Calculated properties

amorphous In-Ga-Zn oxide (In:Ga:Zn = 3:1:2), O atom (bonded to 3 In and 1 Zn; 2.42 Å from the defect) at an O vacancy (charge +2; the missing O was bonded to 2 In and 1 Zn; nearest metals Zn at 2.2 Å, In at 2.6 Å, In at 2.6 Å, Zn at 2.9 Å and In at 3.1 Å) by r²SCAN (remark: not checked against measurements; a learned potential made the glass; without the cell's charged background, about 0.2 eV higher per unit of positive charge; with the core hole its sign may differ) => ΔEB(O 1s, initial state) with respect to the pristine-film O average 0.38 eV, change in the atom's initial-state O 1s binding energy on introducing the defect 0.41 eV
reaction MoF5* → MoF4* + F* on Si-terminated Mo3Si(110) precovered with 14.8 F per nm², supercell area of 1.35 nm² by optB88-vdW//rev-vdW-DF2 (remark: the same calculation in rev-vdW-DF2 missed its lab check on clean surfaces' barriers; the surface itself rearranges; an adsorbed state may be short-lived; the layer has a lower arrangement that the search missed; the layer rearranges into a higher form than its reference, and a lower one may exist; may include a further rebuilding of the surface; only an estimate, as no saddle converged) => ETS − EIS, with the adsorbed reactant as initial state 1.70 eV
Al(111) (clean), band of the rock of CH3 bonded to N (the highest in wavenumber of 3 such; one mode per cell) at the reacting site before the step SiMe3* → SiMe2* + Me* (earlier: SiMe3(NMe2) dissociates at its bond to NMe2), 1.1 nm² surface cell by r²SCAN+rVV10 (remark: such values missed their lab check in r2SCAN+rVV10) => harmonic vibrational wavenumber ν̃ 1227 cm-1
beryllium oxide (space group #186), wurtzite phase, under uniaxial tensile stress in the [10-10] direction by r²SCAN => true tensile stress σ at ε = 13.2% 38.3 GPa, true tensile stress σ at ε = 14.1% 38.2 GPa, true tensile stress σ at ε = 14.6% 37.9 GPa, true tensile stress σ at ε = 14.8% 37.1 GPa, true tensile stress σ at ε = 15% 36.7 GPa
Ge (space group Fd-3m), ordered alloy with Sn on 1 of 16 Ge sites, neutral Ge15Sn cell of symmetry R3m, in tension along [111], other stresses relaxed by r²SCAN => stored elastic energy at 1% elongation 1.0 meV per atom, stored elastic energy at 2.5% elongation 6.4 meV per atom, stored elastic energy at 5% elongation 24.5 meV per atom, stored elastic energy at 7.5% elongation 52.4 meV per atom, stored elastic energy at 10% elongation 88.3 meV per atom, stored elastic energy at 12.5% elongation 130.8 meV per atom
4H-silicon carbide (space group #186), Pt incorporated on the Si sublattice, 4H polytype, charge 0, spin 1, on the hexagonal site of Si, about Cs symmetry, nucleus: Pt with 4 C at 2.03 to 2.09 Å, part of the defect and with the most spin by PBEsol on HSE06 geometries (remark: the ground state is unsure) => spin density integrated over the atom's Voronoi cell 0.584 electrons
RP Ba4Ti3O10, (001) film at +2% in-plane biaxial strain, SG Fmm2, lattice vectors along the undistorted RP cell, a ≤ b by PBEsol (remark: not checked against measurements) => a-axis length 4.079 Å, unit-cell edge length b 4.079 Å, lattice parameter c 28.589 Å, V_cell/Z 237.78 Å3, mean metal–anion–metal bridging angle between octahedra 172.0 °
single adatom of Co on Ru(0001) with one quarter of its top-layer sites taken by Bi by r²SCAN+rVV10 (remark: this method missed its lab check on metal adatoms; the adatom is metastable, as it's lower once it enters or rearranges the surface; the slab's magnetism may be an artefact; the clean slab's structure differs between functionals; the added element's arrangement is assumed) => adatom adsorption energy, E_ads = E(slab+atom) − E(slab) − E(atom) -3.560 eV
atomic Cl adsorbate on the Al termination of Al3Ti(110) after preadsorption of Al(CH3) to a surface density of 5.7 per nm², supercell area of 1.4 nm² by optB88-vdW//rev-vdW-DF2 (remark: the same calculation in rev-vdW-DF2 missed its lab check on clean surfaces; an adsorbed state may be short-lived; the layer has a lower arrangement that the search missed; the search may have missed a lower arrangement of the layer) => adsorption energy E_ads (negative = bound) -3.82 eV, change in adsorption energy relative to the clean surface (positive = weaker binding) -0.12 eV
Co(0001) (clean surface), surface Co atom (bonded to H and 9 Co, and to C of the adsorbate; 0.1 Å above the adsorbate-free surface's top heavy atom) beside intact adsorbed AlEt3, at a coverage of 1.19/nm² by RPBE ΔSCF on r²SCAN+rVV10 geometries (remark: its lab check passed, but had no case like this; partly dissociated, with a bond stretched by over 18%; at best metastable, as a reacted form is lower; about the mean of a spin-split line) => Co 2p3/2 CLS relative to the substrate component -0.15 eV
hafnium silicate (space group #141), Ti incorporated on the Hf sublattice, charge -2, spin 1, about Cs symmetry, nucleus: Ti with 8 O at 2.12 to 2.71 Å, part of the defect and with the most spin by r²SCAN on HSE06 geometries (remark: transition-metal guests' couplings missed their lab check; the orbital term is left out, and may be large; in a test radical the isotropic part was over 25% off the all-electron value) => ⁴⁷Ti anisotropic hyperfine coupling b (A∥ = a + 2b) -4.44 MHz
W at the Σ7 (321)[-111] symmetric tilt grain boundary in fcc Ir, 1.21 solute atoms per nm² by PBEsol (remark: the same calculation in r2SCAN missed its lab check; the solute's site lies off the boundary plane) => E_seg at the most stable site (reference: most stable site in bulk Ir, negative = bound) 0.00 eV
Ru2Al3 (space group #139), vacancy-mediated migration of Mn, Al-site substitutional–vacancy pair, vacancy also on the Al site by RPBE on r²SCAN geometries (remark: not checked against measurements; an upper bound; activation energies built on it missed their lab check) => in-plane migration barrier, (001) plane 0.75 eV, upper limit on the migration energy for diffusion in all three dimensions 3.11 eV, peak energy of the highest impurity–vacancy exchange step, measured from the most strongly bound impurity–vacancy pair 0.48 eV
In-doped rutile TiO2 with 2 In replacing Ti and 1 O vacancy per 16 formula units, lowest-energy config. found, stress = 0, SG P1, ideal rutile axes, a ≤ b by PBEsol (remark: the same calculation in PBEsol on the r2SCAN+rVV10 structure missed its lab check; the rutile cell can't hold a distortion that may lower it) => ion-clamped dielectric constant in the a direction 6.24, ε∞ (E ∥ b) 6.23, ε∞ (E ∥ c) 7.35
the gas-phase silylation TaI5 + SiHCl3 → Ta(SiCl3)I4 + HI by ωB97X-D3(BJ) => first reactant's reacting Ta–I bond length 2.61 Å, BO_Mayer(Ta–I) of the reacting bond in reactant 1 1.26, Hirshfeld atomic charge on tantalum in reactant 1 0.34 e, length of the reacting H–Si bond in the second reactant 1.47 Å, second-reactant Mayer bond order for the H–Si bond that undergoes reaction 0.94
ruthenium aluminide (space group #221), B on Al's site near Al on Ru's site by PBEsol (remark: not checked against measurements) => formation energy relative to that of off-center B on Ru's site -0.76 eV
amorphous Si3N4 surface bearing 4.3 fluorine atoms and 4.3 NH groups per square nanometer, etch step (*N)2(*NH)SiF + HF(g) → (*N)2SiF2···*NH2 (HF adding across the Si-N back bond (to *NH)), Si bound before reaction to one F (1.59 Å) and three N (1.69, 1.80 and 1.84 Å), 1.16 nm² in-plane cell by r²SCAN+rVV10 (remark: one patch of a glass that a learned potential made; one site of one small amorphous model; the surface is metastable, as it has a lower form) => ΔZPE‡ (relative to the adsorbed state) -0.06 eV, ZPE correction to the transition-state energy relative to the separated reactants 0.01 eV, zero-point energy term in the adsorption energy of the pre-reaction complex 0.07 eV
bare Si0.5Ge0.5(100) in the p(2×2) buckled-dimer reconstruction, C atom (bonded to H, 2 C and Ru; one of 8 alike) of intact adsorbed RuCp2, at a coverage of 0.82/nm² by r²SCAN ΔSCF on r²SCAN+rVV10 geometries (remark: its lab check passed, but had no case like this; one random arrangement of the alloy; partly dissociated, with a bond stretched by over 18%; less sure, as electrons probably drifted into a level that the hole pulls down) => EB(C 1s) (adsorbate-free surface E_vac = 0, calibrated to one experimental line) 290.07 eV
wurtzite Al0.75Sc0.25N with Zn on 2.08% of the cation sites and Hf on 2.08% of the cation sites, stress-free, one quasi-random Al34Sc12HfZnN48 cell, lowest unconstrained path found for polarization reversal in 48 formula units by LDA (remark: not checked against measurements) => ΔEsw (switching barrier) 68.2 meV per formula unit
elementary step CH3C(CH2)CH3* + * → CH3C(CH)CH3* + H* on Mo5Si3(110) with Si termination by RPBE//rev-vdW-DF2 (remark: not checked against measurements) => ΔEr (each adsorbed species calculated separately) 0.33 eV
aluminum nitride, Ge incorporated on the Al sublattice neighboring a vacant Al site, charge 0, spin 1, about C1 symmetry, nucleus: Al with 4 N at 1.87 to 1.90 Å, 3.17 Å from the atom with the most spin by PBEsol on HSE06 geometries => ²⁷Al CQ 3.99 MHz, spin density integrated over the atom's Voronoi cell 0.002 electrons
hydroxylated m-HfO2(-111) slab carrying 2.3 terminal OH and 2.3 bridging OH groups per square nanometre, reaction OH* + NH3 → NH2* + H2O (surface group's replacement), cell area 1.31 nm² by r²SCAN+rVV10 => ZPE(adsorbed pre-reaction complex) − ZPE(separated reactants) 0.14 eV, zero-point contribution to the reaction energy, with reactants and products each at infinite separation -0.05 eV
Sn(GeH3)Cl2⁻ formation by electron attachment to gas-phase Sn(GeH3)Cl3 with loss of a neutral chlorine atom by CCSD(T)//ωB97X-D3(BJ) (remark: not checked against measurements) => 0 K thermochemical threshold energy 0.37 eV
cleavage of Al(CH3)ClI* into Al(CH3)I* and Cl* on Al/Cu-terminated η2-CuAl(001) (setting with b shortest and a longest) by harmonic transition-state theory on r²SCAN+rVV10//rev-vdW-DF2 (remark: the same calculation in rev-vdW-DF2 missed its lab check on barriers) => log10(k1/s⁻¹), forward step, T = 200 °C 7.6, log10(k1/s⁻¹), forward step, T = 300 °C 8.6, log10(k1/s⁻¹), forward step, T = 400 °C 9.2, log₁₀(k_−1/s⁻¹), reverse step, per site with θ = 1 for each reacting adsorbate, T = 300 °C 11.1, reactive sticking coefficient at 300 °C (log10) 0.0
polar orthorhombic (Pca21) Hf0.5Zr0.5O2 with Sr on 3.12% of the cation sites and compensating vacancies on 1.56% of the O sites, clamped to the polar phase's (001) plane at -3% biaxial strain, in its own lowest orientation, one quasi-random Zr16Hf15SrO63 cell by r²SCAN (remark: not checked against measurements) => energy relative to the polar orthorhombic Pca2_1 film -59.6 meV per formula unit
diamond cubic Si (space group Fd-3m), Rh on Si's site by HSE06 (remark: unreliable, as a larger cell changes the relaxation energy greatly) => reorganization energy for electron capture by the q = +1 defect 0.21 eV
antiferrodistortive strontium titanate, Ag incorporated on the Ti sublattice, charge -2, spin 1/2, about Ci symmetry, nucleus: O with 1 Ti at 1.84 Å, 1 Ag at 2.07 Å and 4 Sr at 2.61 to 2.94 Å, 2.07 Å from the atom with the most spin, mean of 2 alike by HSE06 (remark: some of the distortion may be the host's own) => ¹⁷O hyperfine coupling (Axx + Ayy + Azz)/3 -75.7 MHz, anisotropic part b of the ¹⁷O hyperfine interaction (A∥ = a_iso + 2b) -18.8 MHz, ¹⁷O quadrupole coupling constant -3.29 MHz, η_EFG 0.07, spin density integrated over the atom's Voronoi cell 0.114 electrons, s-projected spin magnetization within the atom's PAW sphere 0.009 electrons
amorphous-phase Ru48Si12N40, liquid-quenched, without atomic vibrations by LDA + Kubo-Greenwood on PBEsol geometries (remark: the same calculation in r2SCAN missed its lab check on glasses; some light atoms bonded to each other; quenched so fast that a real film may be bonded otherwise; not fully relaxed; a learned potential made the glass) => residual resistivity ρ0 240 micro-ohm cm
a-Si2N2O whose surface holds 1.7 NH2, 3.4 OH and 3.4 NH per nm², surface Si atom (bonded to O and 2 N, and to C of the adsorbate; 2.0 Å below the adsorbate-free surface's top heavy atom) beside reacted CF2 (inserted into a surface Si-N bond), at a coverage of 0.85/nm² by r²SCAN on r²SCAN+rVV10 geometries (remark: one small patch, and a learned potential made the glass; the surface is metastable, as it has a lower form; other products may be lower) => initial-state Bader charge of Si (no core hole) 3.05 e, final-state Bader charge of Si, including the core-hole charge 2.90 e
wurtzite ZnS containing 8.33 at.% magnesium relative to total cations, stress-free, one Zn44Mg4S48 SQS, most favourable unconstrained ferroelectric reversal path identified in a cell of 48 f.u. by r²SCAN (remark: not checked against measurements) => ΔEsw (switching barrier) 76.4 meV per formula unit
ordered Mg0.5Zn0.5O (space group #26), Ni incorporated on the Zn sublattice, chemically ordered alloy by HSE06 (remark: this method missed its lab check on levels) => zero-phonon line energy E_ZPL for capture of an electron by the defect with charge +1 2.39 eV, reorganization energy for electron capture by the q = +1 defect 1.15 eV, mean energy of the phonons coupled to electron capture by a center of charge +1 77 meV, Huang–Rhys factor S (lower bound, electron capture, q = +1) 14.9, classical barrier for electron capture by multiphonon emission at a center of charge +1 0.33 eV, luminescence band maximum for radiative capture of an electron by the defect with charge +1 1.23 eV
Ho-doped polar orthorhombic ZrO2 (Pca2₁) with Ho on 6.25% of cation sites and charge-compensating vacancies on 1.56% of O sites, 0 GPa, one Zr30Ho2O63 quasirandom supercell, spatially uniform +P to −P switching, cross-plane oxygen motion through Pbcm by HSE06 on r²SCAN+rVV10 geometries (remark: 4f levels left out) => calculated band-gap energy (at the transition state) 4.63 eV